{"compound": "TiN(111) bearing a full monolayer of O on the next N sites, one third of them capped with H, vs. amorphous SiO2 at 4.1 OH/nm²", "system": "initial uptake of tricarbonyl(trimethylenemethane)ruthenium after the inhibitor acetic acid (100 Pa; a full layer wherever it stays), precursor at 10 Pa", "method": "transition-state theory on rev-vdW-DF2//r2SCAN+rVV10 (no better than guessing on published processes)", "remark": "this method missed its lab check on sticking probabilities; first steps on ideal surfaces, not a film's selectivity; one patch of a glass that a learned potential made; the limits are for a further step that takes 1 s or no time; the reference surface relaxed to a lower form; the slab has a lower form; this approach missed its lab check on selectivity; uptake on SiO2 may be too high; uptake on oxidised TiN is rough", "lower limit of log10 of the uptake rate on oxidised TiN over that on SiO2 at 150 °C": 4.3, "log10 of the oxidized-TiN/SiO2 uptake rate ratio, upper limit, at 150 °C": 5.7}